Calculated properties

Task: estimate the r2SCAN result for cleavage on the (10-10) plane of SiC (P63mc) (wurtzite structure, cut between atomic planes 1.77 Å apart, with Si and C outermost on both sides).
Answer: rigid-body separation energy E_sep at a crack opening of 0.15 Å 0.275 J/m^2, rigid-body separation energy E_sep at a crack opening of 0.3 Å 0.903 J/m^2, rigid-body separation energy E_sep at a crack opening of 0.45 Å 1.683 J/m^2, rigid-body separation energy E_sep at a crack opening of 0.52 Å 2.064 J/m^2, rigid-body separation energy E_sep at a crack opening of 0.6 Å 2.500 J/m^2 and rigid-body separation energy E_sep at a crack opening of 0.8 Å 3.539 J/m^2

Task: estimate the HSE06 result for a Ni_Zn center in wurtzite ZnO (P63mc, no. 186) (charge q = 0, electron spin 1, symmetry ≈ Cs).
Answer: sum of Ni atomic spin populations 1.79 electrons, sum of O atomic spin populations 0.20 electrons and sum of Zn atomic spin populations 0.01 electrons

Task: estimate the HSE06 + transition-state theory with a kT/h prefactor result for a Si dangling bond (three O back bonds) near the SiO2/Si(001) interface (model 3) (3.6 Å into the amorphous SiO2 from interface 2, total charge 0, reaction: Si-H + NH3 → Si-NH2 + H2) (remark: one path at one site in one model; an end point may not be fully relaxed; the products have a lower arrangement; not checked against measurements).
Answer: log10 of the ZPE-corrected reverse rate constant in s⁻¹ at 125 °C -8.0 and log10 of the ZPE-corrected reverse rate constant in s⁻¹ at 400 °C 0.8

Q: What does rev-vdW-DF2 give for CO adsorbed on Rh(100) (remark: this method missed its lab check)?
A: The adsorption energy E_ads (negative = bound) is -2.12 eV and the formation energy w.r.t. CH4(g) + H2O(g) + H2(g) is 0.63 eV.

Q: What does r2SCAN give for a knocked-on silicon atom in Si3N4 (β-Si3N4 lattice, 4 N nearest neighbours, 182-atom supercell, 0 K, displacement direction [-0.54 0.06 0.49 -1], 34° from the closest bond direction, line passing 0.3 Å from the Si atom 3.0 Å ahead, one trajectory after a 97.2 eV kick) (remark: not checked against measurements)?
A: The stored energy of the relaxed damage is 20.05 eV.

Task: estimate the HSE06 result for a Ta_Al center in 2H-AlN (charge -1, spin 3/2, about Cs symmetry, nucleus: Al with 4 N at 1.85 to 1.92 Å, 2.93 Å from the atom with the most spin, mean of 2 alike) (remark: sensitive to the k-mesh; the isotropic part lacks core polarization).
Answer: isotropic component of the aluminum-27 hyperfine interaction 7.39 MHz and axial part b of the aluminum-27 hyperfine interaction (A∥ = A_iso + 2b) -0.35 MHz

Q: What does rev-vdW-DF2 give for SiH2CH3 adsorbed on the Si-terminated Mo3Si(110) surface pre-covered by 17.7 F nm⁻² (1.35 nm² of surface per periodic cell) (remark: the surface itself rearranges; the layer rearranges into a higher form than its reference, and a lower one may exist; an adsorbed state may be short-lived)?
A: The net charge of the adsorbed species by Bader analysis is 0.39 e, the adsorption-induced work function shift Δφ is -0.53 eV and the ω_max of the adsorbate (harmonic) is 3033 1/cm.

Task: estimate the r2SCAN result for vanadium on the Hf site in zircon-type HfSiO4 (lowest-energy configuration for each charge state) (remark: not checked against measurements).
Answer: relaxation volume in charge state 0 -7.0 Å³

Task: estimate the RPBE//r²SCAN+rVV10 result for the reaction Zr-O-H* + ZrCl4 → Zr-O-ZrCl3* + HCl (next cycle's ligand exchange; following O-H* + ZrCl4 → O-ZrCl3* + HCl and then O-ZrCl3* + H2O → O-ZrCl2(OH)* + HCl and then O-ZrCl2(OH)* + H2O → O-ZrCl(OH)2* + HCl and then O-ZrCl(OH)2* + H2O → O-Zr(OH)3* + HCl; the grafted Zr is bonded to one O and one OH of the surface) on α-cristobalite SiO2(101) slab with 4.9 single Si–OH groups per square nanometer of surface (calculated in a cell of 1.63 square nanometers) (remark: not checked against measurements).
Answer: energy change on reactant adsorption (adsorbed minus separated) -0.30 eV, overall reaction energy ΔE (isolated reactants → isolated products) 0.19 eV, reaction energy ΔE at the best site sampled, with reactants and products at infinite separation -0.06 eV, pre-desorption reaction energy E_rxn (vs. separated reactants) 0.41 eV and energy required to desorb the gaseous product -0.22 eV

Q: What does DD-r²SCAN give for the S_O-Zn_Ga associate in monoclinic Ga2O3 (lowest-energy configuration for each charge state) (remark: not checked against measurements)?
A: The minimum eigenvalue of the elastic dipole tensor P(q = -1), electron chemical potential at the VBM (positive for a defect that expands the host) is 13.4 eV, the intermediate principal value of the elastic dipole tensor (positive = expansive) for charge state -1, Fermi level at the VBM is 17.5 eV and the maximum eigenvalue of the elastic dipole tensor Pij for q = -1 and EF = E_VBM (positive = expansive) is 19.3 eV.

Task: estimate the r2SCAN result for an O atom (bonded to 1 In and 3 Zn; 2.79 Å from the defect) at an O vacancy (charge +2; the missing O was bonded to 2 In and 2 Zn; nearest metals Zn at 2.1 Å, Zn at 2.2 Å, In at 2.3 Å, In at 2.8 Å and In at 3.3 Å) in amorphous In-Zn mixed oxide with a molar In-to-Zn ratio of 1:1 (remark: such values missed their lab check; a learned potential made the glass).
Answer: oxygen-17 quadrupolar coupling C_Q 1.66 MHz and η (EFG) 0.61

Task: estimate the HSE06-D3(BJ)//r²SCAN+rVV10 result for the reaction Pb* + 2 F* + 2 HI(g) → Pb vacancy + PbI2(g) + 2 HF(g) at a top Pb atom (originally bonded to 7 F) on (111) surface of β-PbF2 (simulation cell with a 1.35 nm² cross-section parallel to the surface) (remark: r2SCAN+rVV10 missed its lab check on which materials etch; may include a rearrangement of the surface; the vacancy's form may be peculiar to r2SCAN+rVV10).
Answer: ΔE_rxn per atom removed (overall reaction) 1.52 eV

Task: estimate the LAK on r²SCAN geometries result for an H atom (neighbours Ga at 1.73 Å (which has 4 O), Ga at 1.75 Å (3 O); nearest O at 2.48 and 2.58 Å) at an O vacancy holding two H (charge +2; as one H on metal and a hydroxyl; the missing O was bonded to 3 Ga; nearest metals Ga at 1.9 Å, Ga at 2.0 Å, Ga at 2.4 Å, In at 3.3 Å and Ga at 3.3 Å) in amorphous In-Ga mixed oxide with a molar In-to-Ga ratio of 1:1 (remark: such values missed their lab check, which had only other elements; a learned potential made the glass).
Answer: nuclear quadrupole coupling constant C_Q of ²H 0.078 MHz and η (EFG) 0.17

Q: What does HSE06 + transition-state theory with r²SCAN prefactors give for interstitial H in a non-crystalline In-Al-Zn mixed oxide (In:Al:Zn = 3:1:2 by moles of metal) (mean over samples) (remark: a learned potential made the glass; the activation energy is too high, to judge by measurements on In-Ga-Zn oxides)?
A: The activation energy Ea for diffusion of the defect with charge +1 between 100 and 400 °C is 1.26 eV.

Task: estimate the HSE06 on r²SCAN+rVV10 geometries result for wurtzite-type AlN containing Hf at 6.25% of cation sites and charge-balancing cation vacancies at 2.08% of cation sites ((0001) film with εxx = εyy = 0% in the film plane, one Al44Hf3N48 SQS supercell, all dipoles reversed together via the layered hexagonal structure).
Answer: theoretical energy band gap (at the transition state) 3.91 eV

Q: What does r²SCAN+rVV10 give for HBr adsorbed on clean zinc-blende ZnS(110) (molecular adsorbate, areal density 0.82 nm⁻²) (remark: this method missed its lab check; at best metastable, as a reacted form is lower in r2SCAN+rVV10)?
A: The adsorption energy (negative if bound) is -0.43 eV.

Q: What does r2SCAN give for the Nb_Hf-Si_Hf associate in monoclinic HfO2 (P21/c, no. 14) (total magnetic moment 1 μB for q = 0 and 2 μB for q = -1, metastable configuration at q = -1) (remark: the host also self-traps holes; such energies were too low in their lab check)?
A: The vertical optical emission energy, defect to valence band, charge -1 before capture is 3.43 eV.

Task: estimate the HSE06-D3(BJ)//r²SCAN+rVV10 result for the reaction O-H* + (O)2Ta(NtBu)(NEt2)* → (O)3Ta(NtBu)* + HNEt2 (later ligand exchange; following O-H* + Ta(NtBu)(NEt2)3 → O-Ta(NtBu)(NEt2)2* + HNEt2 and then O-H* + O-Ta(NtBu)(NEt2)2* → (O)2Ta(NtBu)(NEt2)* + HNEt2; the grafted Ta is bonded to two O and one OH of the surface) on hydroxylated α-phase Al2O3(0001) at 15.3 bridging OH per nm² (calculated in a cell of 1.37 square nanometers) (remark: r2SCAN+rVV10 missed its lab check on barriers).
Answer: reaction barrier 0.24 eV, back-reaction barrier from the surface-bound products 0.69 eV and effective barrier with desorption included (largest climb from any state to a later one along the reaction path) 0.99 eV

Q: What does ωB97M-V with measured sublimation enthalpies give for the reaction Mo((CH3)3CN)2(N(CH3)2)2(g) + CH3CH(CH3)OH(g) → Mo(s) + 2 CH3C(CH3)NH(g) + CH3C(CH3)O(g) + 2 CH3NCH2(g) + 2 CH4(g) (remark: this method missed its lab check)?
A: The change in enthalpy on reaction, ΔH, at 298 K is 0.79 eV.

Task: estimate the CCSD(T) with measured sublimation enthalpies result for the reaction Ni(CH2CHCH2)Cp(g) + 44/5 O2(g) → Ni(s) + 8 CO2(g) + 17/5 H2(g) + 8/5 H2O(g).
Answer: change in enthalpy on reaction, ΔH, at 298 K -38.45 eV

Q: What does PW6B95-D3(BJ)//ωB97X-D3(BJ) give for the gas-phase ligand exchange Sb(N(CH3)2)3 + AlCl3 → Sb(N(CH3)2)2Cl + Al(N(CH3)2)Cl2 (remark: not checked against measurements)?
A: The reaction enthalpy ΔHr (298 K) is -35.2 kJ/mol.

Q: What does PBEsol give for antipolar orthorhombic (Pbca) ZrO2 with Ce on 12.5% of the cation sites (clamped to the polar phase's (001) plane at 0% biaxial strain, in its own lowest orientation, one quasi-random Zr28Ce4O64 cell) (remark: not checked against measurements)?
A: The energy difference from the polar Pca2_1 film, E − E_film(Pca2_1) is -1.2 meV per formula unit.

Q: What does LAK on r²SCAN geometries give for an In atom (bonded to 5 O; 3.70 Å from the defect) at an O vacancy holding one H (charge -1; as H on metal; the missing O was bonded to 1 In and 2 Ga; nearest metals In at 1.7 Å, Ga at 1.9 Å, Ga at 1.9 Å, Ga at 3.2 Å and Ga at 3.6 Å) in amorphous In-Ga-Zn-O (In:Ga:Zn = 1:4:1) (remark: such values missed their lab check, which had only other elements; a learned potential made the glass; metals trap two of the electrons, and in HSE06 such forms are almost never as stable as charge +1)?
A: The ¹¹⁵In NMR quadrupolar coupling parameter C_Q is -248 MHz.

Task: estimate the rev-vdW-DF2 + harmonic transition-state theory result for diffusion of subsurface O toward the Ni/Si-terminated NiSi(010) surface (axes b < a < c, weakest-bound atom of a 10.4 O atoms/nm² adlayer (6 per cell), rest left on the surface, from its most stable site within 2.15 Å below the surface to its most stable surface site) (remark: not checked against measurements; a whole plane shifted sideways, so it may depend on the slab's size; metastable, as a structure with another adatom moved lies lower).
Answer: log10 k (k in s⁻¹) at 200 °C 1.5, log10 k (k in s⁻¹) at 300 °C 3.5 and log10 k (k in s⁻¹) at 400 °C 4.9

Q: What does harmonic transition-state theory on RPBE//rev-vdW-DF2 give for the reaction Ru(Me-amd)2(CO)2* → Ru(CH3NC(CH3)NCH2)(Me-amd)(CO)2* + H* on Ru(0001) precovered with 15.7 Zn per nm² (1.59 nm² cell, Me-amd: N,N'-dimethylacetamidinate) (remark: may be too fast, as any rise to the separated fragments isn't counted; the reactant is unbound in this method, so this means little)?
A: The log10(kf/s⁻¹) at 200 °C is -1.3, the log10(kf/s⁻¹) at 300 °C is 1.1 and the log10(kf/s⁻¹) at 400 °C is 2.8.

Q: What does a mean-field microkinetic model on RPBE//rev-vdW-DF2 (worse than guessing on published processes) give for W thermal ALD on W(110) with WCl5 as the precursor and Al(CH3)3 as the co-reactant (doses: 10 Pa for 2 s then 100 Pa for 10 s, with 5 s purges) (remark: this model missed its lab check; saturation is unsure, as dense layers rebuild the surface; no growth of W, with solid C favoured; that may be false, as this functional puts deposition too far uphill)?
A: The net areal density of W atoms added per cycle at 100 °C is 0.00 atoms/nm², the net areal density of W atoms added per cycle at 200 °C is 0.00 atoms/nm², the net areal density of W atoms added per cycle at 300 °C is 0.00 atoms/nm² and the net areal density of W atoms added per cycle at 400 °C is 0.00 atoms/nm².

Q: What does a mean-field microkinetic model on RPBE//rev-vdW-DF2 (worse than guessing on published processes) give for thermal ALD of CoSi on Co/Si-terminated CoSi(100) from Co(iPr-amd)2, then SiCl4, then H2 (doses: 10 Pa for 2 s then 100 Pa for 10 s then 100 Pa for 10 s, with 5 s purges, iPr-amd: N,N'-diisopropylacetamidinate) (remark: this model missed its lab check; growth from the precursor alone may be false; the precursor already loosens a ligand as it lands; the model has no sink for the precursor's carbon, so any that stays limits growth; the precursor may be bound too weakly, as this method favours another spin; no growth of CoSi; that may be false, as this functional puts deposition too far uphill)?
A: The net areal density of Co atoms added per cycle at 400 °C is 0.00 atoms/nm² and the net areal density of Si atoms added per cycle at 400 °C is 0.00 atoms/nm².

Q: What does LAK on r²SCAN geometries give for an O atom (bonded to 2 In and 1 Ga; 3.28 Å from the defect) at interstitial H (charge -1; as a hydroxyl; nearest metals Ga at 2.3 Å, Zn at 2.4 Å, Zn at 2.5 Å, Zn at 2.6 Å and In at 2.6 Å) in amorphous InGaZnO4 (cooled at 3 K/ps) (remark: such values missed their lab check; a learned potential made the glass; it may ionize in a larger cell; metals trap two of the electrons, and in HSE06 such forms are almost never as stable as charge +1)?
A: The oxygen-17 quadrupolar coupling C_Q is 2.76 MHz.

Q: What does LAK on r²SCAN geometries give for a Ga atom (with a share of the trapped electrons; neighbours O at 1.85, 1.90 and 1.94 Å; nearest metal Ga at 2.41 Å; 1.57 Å from the defect) at an O vacancy (charge 0; the missing O was bonded to 2 Ga and 1 Zn; nearest metals Ga at 1.4 Å, Ga at 1.6 Å, Zn at 2.3 Å, Ga at 2.8 Å and Ga at 3.2 Å) in amorphous Ga-Zn mixed oxide with a molar Ga-to-Zn ratio of 5:1 (remark: such values missed their lab check; a learned potential made the glass)?
A: The nuclear quadrupole coupling constant C_Q of ⁷¹Ga is -23.8 MHz and the η (EFG) is 0.47.

Task: estimate the HISS result for an interstitial C defect in the near-interface region of an Al2O3/4H-SiC(0001) stack (1.0 Å into the amorphous Al2O3 from interface 1, the Si face, (0001), of 4H-SiC against Al2O3, bonded to 1 O + 1 Si at charge +2, bonded to 1 Al + 1 H + 1 O + 1 Si at charge -2, Fermi level at the VBM of 4H-SiC, against graphite) (remark: one site in one model; includes a wider rearrangement of the stack; the defect moves or rebonds away from this site; not checked against measurements).
Answer: ΔHf (q = -1) 6.70 eV

Task: estimate the LAK on r²SCAN geometries result for the O atom (of those within 4 Å) whose 1s level changes most at interstitial H (charge -1) in amorphous In-Ga-Zn oxide (In:Ga:Zn = 4:1:1) (remark: such values missed their lab check; a learned potential made the glass; some sites aren't minima in HSE06; some sites include a lasting rearrangement of the glass; most sites probably have a lower form).
Answer: site-averaged magnitude of C_Q for ¹⁷O coordinated to 2 In and 1 Zn (4 sites) 3.37 MHz, mean ¹⁷O abs(C_Q), 3 sites bonded to 3 In 4.85 MHz, mean ¹⁷O abs(C_Q), 4 sites bonded to 4 In 2.25 MHz and site-averaged magnitude of C_Q for ¹⁷O coordinated to 1 In and 2 Ga (3 sites) 5.36 MHz

Q: What does LDA give for the anatase polymorph of TiO2 with 2 La and 1 W incorporated substitutionally at Ti sites for every 16 formula units (lowest-energy config. found, stress σ = 0) (remark: the same calculation in r2SCAN+rVV10 missed its lab check; the rutile cell is partly reconstructed; the rutile cell can't hold a distortion that may lower it; these methods wrongly put other TiO2 phases below rutile)?
A: The energy relative to rutile is -34.7 meV per formula unit.